{"compound": "Cs2P2S6", "space_group": "Immm, orthorhombic", "method": "HSE06", "theoretical E_g (direct) [eV]": 2.93}
{"compound": "Li3SrAlTe4", "space_group": "P-43m", "method": "r2SCAN with independent particles and HSE06's gap, at 589 nm", "birefringence at 589 nm (if below the direct band gap)": 0.000, "real part of the refractive index at 589 nm (provided the direct gap exceeds the photon energy)": 2.32}